compound; functional; remark; Bader charge of the Ga atom in charge state 0 [e]; nearest-neighbour Ga–Te distance in charge state -1 [Å]; perpendicular height of the Ga atom above the sheet's outermost atomic plane for q = -1 [Å]; Bader charge of the Ga atom in charge state -1 [e]
Ga_ad on free-standing ML 2H-MoTe₂; HSE06; such sites, shapes and spins missed their lab check; 0.51; 2.89; 1.93; 0.45